Computed values

When P at the Σ13 (431) symmetric tilt grain boundary about [-111] in bcc Mo (best interstitial site found, one segregated atom per 1.01 nm² of boundary plane) is calculated with r2SCAN (remark: this method missed its lab check), the segregation energy relative to a substitutional site in bulk Mo (negative = favorable segregation) is -1.16 eV.